| crystal | symmetry | system | functional | remark | result |
|---|---|---|---|---|---|
| ordered Co2Ge0.5Si0.5 | P-6m2, No. 187 | - | r2SCAN+rVV10 | - | density of states within about 0.2 eV of the Fermi level 0.847 states/eV per atom |
| V3PdCu3Mg | P4mm | - | PBE | doubtful: the average over energy may be far from the value at the Fermi level itself, and can even change the other way | density of states within about 0.2 eV of the Fermi level 0.603 states/eV per atom |
| InB3N4 | Pmm2, No. 25 | - | r2SCAN | - | density of states within about 0.2 eV of the Fermi level 0.083 states/eV per atom |
| HfNbC2 | P4/mmm, No. 123 | - | WC | - | density of states within about 0.2 eV of the Fermi level 0.297 states/eV per atom; mean Fermi velocity 7.029 10⁵ m/s |
| tetragonal WSi2 | I4/mmm | - | LAK | - | density of states within about 0.2 eV of the Fermi level 0.063 states/eV per atom |
| ZrTe2 | P-3m1, No. 164 | - | LDA | - | density of states within about 0.2 eV of the Fermi level 0.344 states/eV per atom; mean Fermi velocity 5.318 10⁵ m/s; shear modulus (Hill average) 26.56 GPa; Young's modulus (Hill average) 64.63 GPa; elastic constant C11 83.09 GPa; elastic constant C12 18.36 GPa |
| NiTi2 | Fm-3m, No. 225 | on the lattice of NiCu2 | PBEsol | - | density of states within about 0.2 eV of the Fermi level 1.488 states/eV per atom; mean Fermi velocity 2.603 10⁵ m/s; largest spin moment on one atom 0.000 μB |
| TiSTe | - | 2D form, +3% uniaxial strain along a shortest lattice vector, other dimensions held | r2SCAN+SOC | doubtful | density of states within about 0.2 eV of the Fermi level 0.226 states/eV per atom |
| Nb4VC5 | R-3m, No. 166 | - | PBE+SOC | - | density of states within about 0.2 eV of the Fermi level 0.425 states/eV per atom |
| TiN | - | +1.5% shear strain between [001] and [110] | rev-vdW-DF2 | - | density of states within about 0.2 eV of the Fermi level 0.418 states/eV per atom; mean Fermi velocity 7.063 10⁵ m/s; energy relative to the unstrained cell 1.105 meV/atom; shear stress 2.497 GPa |
| TiTaRuCo5 | Pmm2, No. 25 | - | WC | - | density of states within about 0.2 eV of the Fermi level 1.136 states/eV per atom |
| NbNiAl2 | Fm-3m, No. 225 | at 4.5 GPa | LDA (VWN) | - | density of states within about 0.2 eV of the Fermi level 0.969 states/eV per atom; mean Fermi velocity 2.880 10⁵ m/s |
| LaNbCoAu | Amm2, No. 38 | - | PW91 | - | density of states within about 0.2 eV of the Fermi level 0.949 states/eV per atom; mean Fermi velocity 2.932 10⁵ m/s |
| NiAuSi2 | Pmn21, No. 31 | - | LDA | - | density of states within about 0.2 eV of the Fermi level 0.355 states/eV per atom |
| TiHfC2 | P4/mmm | - | AM05 | - | density of states within about 0.2 eV of the Fermi level 0.152 states/eV per atom; mean Fermi velocity 5.110 10⁵ m/s |
| rock-salt ScAs | Fm-3m | - | PBEsol | - | density of states within about 0.2 eV of the Fermi level 0.138 states/eV per atom; Drude plasma energy (mean over directions) 3.150 eV; resistivity times mean free path, ρλ (mean over directions) 36.97 10⁻¹⁶ Ω m² |